{"formula": "MoF6* + AlH2* → MoF5* + AlH2F* on Mo(110)", "xc": "RPBE//rev-vdW-DF2", "remark": "this method puts whole depositions too far uphill; an adsorbed state has a lower form, perhaps behind a barrier", "surface reaction energy ΔE, each adsorbate in its own cell [eV]": -2.59}
{"formula": "Gd-doped tetragonal (P42/nmc) ZrO2 with Gd on 12.5% of cation sites and compensating vacancies on 3.12% of O sites", "case": "0% biaxial strain relative to the polar phase's (001) plane, lowest-energy orientation for this phase, one Zr28Gd4O62 SQS cell", "xc": "r²SCAN", "remark": "not checked against measurements; the tetragonal cell is distorted, and is tetragonal only on average", "mean high-frequency relative permittivity": 4.87}
{"formula": "wurtzite zinc monoxide", "case": "As at an interstitial site", "xc": "r2SCAN with HSE06 band edges", "remark": "a lower state may be missing; an unsure finite-size correction; the host's gap may be too narrow", "(3+/+) level relative to the valence band maximum [eV]": 1.80, "(3+/+) level's depth below the conduction band minimum [eV]": 0.75}
{"formula": "amorphous InGaZnO4 cooled from the melt at 270 K/ps", "case": "O atom (bonded to 2 In and 1 Ga at 2.00 to 2.15 Å), non-defective cell, melt-quench realization 7", "xc": "HSE06 on r2SCAN geometries", "remark": "such values missed their lab check; a learned potential made the glass", "¹⁷O quadrupolar coupling constant C_Q [MHz]": 5.49}
{"formula": "vitreous SiO2", "case": "reaction Si-O + HF → Si-F + H-O of one molecule with one Si-O bond, at a typical Si–O–Si linkage of 128°, breaking bond 1.62 Å, target Si bonded to 4 O, leaving O to 2 Si", "xc": "PBE0-D3(BJ) on r2SCAN+rVV10 geometries", "remark": "a learned potential made the glass", "computed E_LUMO − E_HOMO at Γ for the starting cell without the molecule [eV]": 8.25, "computed HOMO–LUMO gap of the reactant-complex cell at Γ [eV]": 8.26, "computed band gap Eg at Γ for the transition structure [eV]": 8.23, "computed Γ–Γ gap of the periodic cell in the product configuration [eV]": 8.23}
{"formula": "gas-phase reaction CH3CH2SH + SiH(OSiH3)3 → H2 + Si(OSiH3)3(SCH2CH3)", "case": "second reactant: a molecular model of a hydride; surface modeled: silica", "xc": "PBE0-D3(BJ)//ωB97X-D3(BJ)", "remark": "not checked against measurements", "activation enthalpy at 298 K relative to the separated reactants on the singlet surface [kJ/mol]": 163.2}
{"formula": "SrSnO3 in its perovskite form", "case": "biaxially strained (111) film, ε = -2%, space group P21/c, pseudo-cubic frame with a ≤ b ≤ c", "xc": "PBEsol on r2SCAN+rVV10 geometries", "remark": "not checked against measurements", "mean Born dynamical charge of oxygen in the a direction [e]": -2.26, "mean oxygen dynamical effective charge along the b axis [e]": -2.27, "mean cc component of the Born effective charge tensor of O [e]": -2.27}
{"formula": "(Lu, Ta):ZrO2, antipolar orthorhombic Pbca, Lu/(all cations) = 12.5%, Ta/(all cations) = 12.5%", "case": "cell and ions relaxed to zero stress, single Zr24Lu4Ta4O64 SQS cell", "xc": "r2SCAN+rVV10", "remark": "not checked against measurements", "energy relative to the polar orthorhombic Pca2_1 phase [meV per formula unit]": -14.5}
{"formula": "phenol adsorbed on β-Si3N4(0001) with 6.0 NH2 and 6.0 NH per nm²", "case": "non-dissociative adsorption, θ = 0.67 nm⁻²", "xc": "ωB97M-V//r2SCAN+rVV10", "remark": "not checked against measurements", "adsorbate binding energy Eb (more negative = stronger binding) [eV]": -0.75}
{"formula": "surface reaction Al(C2H5)3Br_ads → Al(C2H5)2Br_ads + C2H5_ads on Al3Ta(110), Al termination", "xc": "harmonic transition-state theory on rev-vdW-DF2", "remark": "this method missed its lab check on barriers; only an estimate, as no saddle converged", "log₁₀ of the forward rate constant kf (s⁻¹) at 200 °C": 8.5, "log₁₀ of the forward rate constant kf (s⁻¹) at 300 °C": 9.3, "log₁₀ of the forward rate constant kf (s⁻¹) at 400 °C": 9.9, "log10(k_rev/s⁻¹) at 300 °C, per site at unit coverages": 3.9}
{"formula": "amorphous HfO2 with 6.7 OH per nm²", "case": "MoO2Cl2 adsorbed on a full inhibitor layer of (dimethylamino)trimethylsilane (bound by SiMe3(NMe2) + H* → SiC3H9* + C2H7N; 2.5 per nm²), less one molecule per cell,, 1.19 nm² cell, gas at 10 Pa", "xc": "transition-state theory on r2SCAN+rVV10", "remark": "not checked against measurements; one patch of a glass that a learned potential made; with estimated vibrations", "log10(θ) at adsorption-desorption equilibrium for the intact molecule, 400 °C, reactions ignored": -2.6}
{"formula": "a-La2O3/a-SiO2 stack", "case": "Si atom (bonded to 4 O at 1.61 to 1.66 Å; 0.9 Å into the amorphous SiO2 from the interface) in a stack", "xc": "r2SCAN ΔSCF on HSE06 geometries", "remark": "atoms' shifts narrowly missed their lab check; one small model of the interface; the frozen core made Si's shifts 12% too large in test molecules", "ΔBE(Si 2p) vs. the amorphous SiO2 interior mean [eV]": -1.10}
{"formula": "the gas-phase dissociation ZnCl2(OH2) → ZnCl(OH2) + Cl", "xc": "PBE0-D3(BJ)//ωB97X-D3(BJ)", "remark": "not checked against measurements", "bond dissociation energy at 0 K [eV]": 4.49}
{"formula": "orthorhombic Hf0.5Zr0.5O2 film between (001)-oriented tungsten electrodes, with 6.0 extra oxygen atoms per square nanometer", "case": "W atom (bonded to 4 O at 1.95 to 2.09 Å and 3 W at 2.67 to 3.29 Å; bonded to the added O; in the electrode's outer plane that the polarization points away from) at interstitial O (in the electrode's outer plane that the polarization points away from) in a stack", "xc": "r²SCAN", "remark": "one small model of the interface; the stack has a lower, rebuilt form", "q_Bader(W) in the ground state [e]": 1.50}
{"formula": "Th at the coincidence interface of Ir(111) with Ti(0001)", "case": "substituting on the most open Ir site, one solute atom per 1.02 nm², matched at 16:13 surface cells, rotated by 13.9°, Ti strained by 2.7% and 2.7%", "xc": "r²SCAN", "remark": "not checked against measurements; an idealized interface, with no sites tried inside the Ti; the interface's composition is only metastable; a lower structure may exist", "segregation energy relative to a substitutional site in bulk Ir (negative = favorable segregation) [eV]": 0.66}
{"formula": "TiN (100), bare", "case": "reaction [C4H9S]* + MoOF4 → F* + [C4H9S]MoOF3* at a full inhibitor layer of butanethiol (bound by BuSH → C4H9S* + ½ H2; 5.6 per nm²), less one molecule per cell,, 1.78 nm² surface unit cell", "xc": "optB88-vdW//r2SCAN+rVV10", "remark": "not checked against measurements; the reference layer relaxed to a lower form", "net reaction energy with reactants and products at infinite separation [eV]": 0.43}
{"formula": "wurtzite Ga0.75Sc0.25N with Y on 2.08% of the cation sites", "case": "stress-free, one quasi-random Ga35Sc12YN48 cell", "xc": "r²SCAN", "remark": "not checked against measurements", "electromechanical coupling factor kt² [%]": 7.2}
{"formula": "HCOO adlayer on the Ru(10-15) surface", "case": "1.35 nm² surface supercell", "xc": "RPBE//rev-vdW-DF2", "ΔEf per adsorbate at θ = 0.7 nm⁻² (ref. H2O(g), CH4(g), H2(g)) [eV]": 0.80, "ΔEf per adsorbate at θ = 3.0 nm⁻² (ref. H2O(g), CH4(g), H2(g)) [eV]": 0.94, "ΔEf per adsorbate at θ = 4.4 nm⁻² (ref. H2O(g), CH4(g), H2(g)) [eV]": 1.18, "ΔEf per adsorbate at θ = 5.9 nm⁻² (ref. H2O(g), CH4(g), H2(g)) [eV]": 1.35, "ΔEf per adsorbate at θ = 6.6 nm⁻² (ref. H2O(g), CH4(g), H2(g)) [eV]": 1.59, "ΔEf per adsorbate at θ = 7.4 nm⁻² (ref. H2O(g), CH4(g), H2(g)) [eV]": 1.78}
{"formula": "Li–S pair (neutral atoms, isolated)", "case": "lowest electronic state obtained, classical binary collision, repulsive part of the potential only, lithium on sulfur at rest, incident energy in the lab frame", "xc": "scalar-relativistic r2SCAN", "remark": "not checked against measurements", "nuclear stopping cross section at 122 eV [eV Å²]": 49.5, "nuclear stopping cross section at 365 eV [eV Å²]": 71.8, "nuclear stopping cross section at 1216 eV [eV Å²]": 88.0, "nuclear stopping cross section at 3649 eV [eV Å²]": 81.3}
{"formula": "MnP-type nickel monosilicide", "sg": "Pnma", "case": "substitutional W on the Ni site", "xc": "PBEsol", "remark": "not checked against measurements", "relaxation volume [Å^3]": 9.3, "rate of change of formation energy with (001) in-plane biaxial tensile strain [meV/%]": -66, "∂E_form/∂ε for [100] uniaxial loading with free lateral relaxation, tensile strain positive [meV/%]": -71}
{"formula": "gaseous GeH2Br2", "case": "name: dibromogermane", "xc": "CCSD(T)//ωB97X-D3(BJ)", "IE_v [eV]": 10.68}
{"formula": "non-crystalline In–Ga–Zn oxide with [In]:[Ga]:[Zn] = 5:1:6", "case": "In atom (with a share of the trapped electrons; neighbours O at 2.14, 2.17 and 2.18 Å; nearest metal In at 3.07 Å; 1.49 Å from the defect) at an O vacancy (charge 0; the missing O was bonded to 4 In; nearest metals In at 1.5 Å, In at 2.1 Å, In at 2.2 Å, In at 2.6 Å and Zn at 3.7 Å)", "xc": "r²SCAN", "remark": "such values missed their lab check, which had only other elements; a learned potential made the glass; the sign means little, as η is near 1", "¹¹⁵In NMR quadrupolar coupling parameter C_Q [MHz]": -328, "electric field gradient asymmetry parameter": 0.92}
{"formula": "3-layer stack of InSe in AbbA BccB AbbA stacking", "case": "stacking written from the bottom layer up, anion sites capitalized, field-effect doping with two symmetric gates, 300 K electronic temperature, no relaxation upon doping", "xc": "LDA", "remark": "not checked against measurements; rough if the carriers fill a light pocket", "EF − EV at p = 3×10¹³ cm⁻² [meV]": 16, "EF − EV at p = 1×10¹³ cm⁻² [meV]": 51, "EF − EV at p = 0.3×10¹³ cm⁻² [meV]": 83, "Fermi level position with respect to the CBM for 0.3×10¹³ electrons/cm² [meV]": 74, "Fermi level position with respect to the CBM for 1×10¹³ electrons/cm² [meV]": 157, "Fermi level position with respect to the CBM for 3×10¹³ electrons/cm² [meV]": 434}
{"formula": "gaseous AsH2(SiMe3)", "case": "name: (trimethylsilyl)arsine", "xc": "ωB97X-D3(BJ)", "distance between the central As atom and a coordinating H atom [Å]": 1.520, "arsenic–silicon distance [Å]": 2.353, "H–As–H angle [degrees]": 93, "θ_H-As-Si [degrees]": 93}